Computed values

polar orthorhombic (Pca21) ZrO2 with Y on 6.25% of the cation sites and compensating vacancies on 1.56% of the O sites, (111) film at 0% biaxial strain, one quasi-random Zr30Y2O63 cell; r²SCAN+rVV10; mean atomic charge of Y from Bader analysis: 2.24 e; mean atomic charge of Zr from Bader analysis: 2.69 e; mean atomic charge of O from Bader analysis: -1.35 e
H interstitial in low-density amorphous InGaZnO₄ (5.53 g/cm³), q = +1, hydroxyl with O–Ga = 1.88 Å and O–In = 2.18 Å, next O at 1.79 Å from H; r2SCAN (remark: a learned potential made the glass; this method's wavenumbers just missed their lab check); O-H stretching frequency in the harmonic approximation: 3294 cm⁻¹; oxygen–hydrogen bond length: 0.988 Å; net Bader charge of H: 0.63 e
amorphous 5:1:3 indium-gallium-zinc oxide, 96 O atoms, undefected host, quenched structure no. 2; r²SCAN with semicore states (remark: such values missed their lab check; a learned potential made the glass); avg. ¹⁷O QCC magnitude (C_Q, all sites): 3.10 MHz; average absolute nuclear quadrupole coupling constant (C_Q) of ¹⁷O for the 31 sites with 3-fold metal coordination: 4.56 MHz; average absolute nuclear quadrupole coupling constant (C_Q) of ¹⁷O for the 61 sites with 4-fold metal coordination: 2.45 MHz; average absolute nuclear quadrupole coupling constant (C_Q) of ¹⁷O for the 4 sites with 5-fold metal coordination: 1.75 MHz
β-N₄Si₃, Re(Si) center, overall spin moment 2 μB when the defect charge is +1, 1 μB when it is 0; HISS (remark: such values missed their lab check); reorganization energy in charge state +1, from the optimized geometry of charge state 0: 0.67 eV; electron–phonon coupling strength (Huang–Rhys factor) in charge state +1, from the geometry of charge state 0: 14; effective phonon frequency ħΩ for charge state +1 in the +1/0 configuration coordinate diagram: 38 meV; reorganization energy in charge state 0, from the optimized geometry of charge state +1: 0.66 eV; electron–phonon coupling strength (Huang–Rhys factor) in charge state 0, from the geometry of charge state +1: 14; effective phonon frequency ħΩ for charge state 0 in the +1/0 configuration coordinate diagram: 38 meV
amorphous SiO₂ surface bearing 1.4 free OH groups per square nanometer, etch step (*O)2SiF2 + H2O(g) → (*O)SiF2(OH) + *OH (H2O breaking the Si-O back bond; once the site has reacted with 1 HF), Si center, neighbors before reaction F (1.58 Å), F (1.58 Å), O (1.59 Å) and O (1.60 Å), scission of the 1.60 Å bond, 1.45 nm² cell; r²SCAN+rVV10 (remark: one patch of a glass that a learned potential made; one site of one small amorphous model; the surface is metastable, as it has a lower form); highest occupied orbital energy of the initial slab on the absolute vacuum scale: -8.13 eV; vacuum-referenced lowest unoccupied eigenvalue of the slab prior to the step: -2.26 eV; out-of-plane dipole change per cell at the transition state (relative to the surface before reaction, positive outwards): 0.17 e Å
4H-CSi in P6₃mc, (V(Si)–N(C)) defect complex, 4H polytype, charge -2, C1 but nearly Cs symmetry, atom: the defect's N, with 3 Si as neighbours; r2SCAN; highest single-atom vibrational wavenumber with all other atoms frozen: 773 cm⁻¹; ν̃_E (intermediate-stiffness axis, all other atoms fixed): 763 cm⁻¹; Einstein wavenumber along the softest principal axis (all other atoms fixed): 451 cm⁻¹
Cu₂O(100) with 5.6 bridging OH/nm² (model of native copper oxide), reaction [C4H12NSi]* + Ru(tmm)(CO)3 → [C4H12NSi]Ru(tmm)(CO)2* + CO (Ru(tmm)(CO)3 = tricarbonyl(trimethylenemethane)ruthenium) at a full inhibitor layer of bis(dimethylamino)dimethylsilane (bound by SiMe2(NMe2)2 + H* → SiC4H12N* + C2H7N; 1.4 per nm²), less one molecule per cell,, 1.43 nm² of surface per supercell; r²SCAN+rVV10 (remark: not checked against measurements; an unconfirmed saddle); transition-state energy referenced to the reactants at infinite separation: 1.48 eV; activation energy E_a referenced to the adsorbed state: 2.26 eV
rutile TiO2 with 1 In for Ti and 1 interstitial H in 8 formula units, lowest arrangement found, stress-free, space group P1, the ideal rutile cell's axes a ≤ b; LDA (remark: the same calculation in r2SCAN+rVV10 missed its lab check; undoped rutile TiO2 comes out much too soft); soft-mode frequency ω_s in the a direction: 77 cm⁻¹; wavenumber of the soft transverse optical phonon polarised along b: 171 cm⁻¹; soft-mode frequency along the c axis: 114 cm⁻¹; ratio of the soft-mode dielectric strength to the ionic permittivity along a: 0.13; soft-mode share of the b-axis lattice permittivity: 0.54; ratio of the soft-mode dielectric strength to the ionic permittivity along c: 0.17
monoclinic HfO₂ in P2₁/c, Rhᵢ center, overall spin moment 1 μB when the defect charge is +4, 0 μB when it is +3; HISS (remark: an unsure charge correction; the host itself traps this carrier about as well; this method missed its lab check); transition level ε(3+/4+) measured from the VBM: 0.48 eV; transition level ε(3+/4+) measured down from the CBM: 6.10 eV
amorphous 1:1:2 indium-gallium-zinc oxide, Ga atom (bonded to 4 O; 2.91 Å from the defect) at interstitial H (charge +1; as a hydroxyl; nearest metals In at 2.5 Å, Zn at 2.5 Å, Zn at 2.5 Å, Ga at 2.9 Å and In at 3.2 Å); r2SCAN (remark: not checked against measurements; a learned potential made the glass; without the cell's charged background, about 0.2 eV higher per unit of positive charge; with the core hole its sign may differ); initial-state Ga 1s core-level binding energy shift relative to the Ga average in the defect-free film: -0.11 eV; Ga 1s BE shift (initial state only, same atom, defective minus pristine): -0.01 eV
cubic Mo in Im3̄m, C atoms dispersed at random in the lattice interstices, defect-to-lattice-site ratio 6.0:100, frozen ions, orientationally averaged; r²SCAN + Kubo-Greenwood on PBEsol geometries (remark: not checked against measurements); ρ_0: 34.4 μΩ·cm; ρ_res/c (c = defect concentration): 5.7 μΩ cm per % of sites
Si-I, W(Si) center, charge 0, spin 1, about Td symmetry, nucleus: Si with 4 Si at 2.36 Å, 4.53 Å from the atom with the most spin, mean of 12 alike; PBEsol on HSE06 geometries; Voronoi spin population of the atom: 0.004 electrons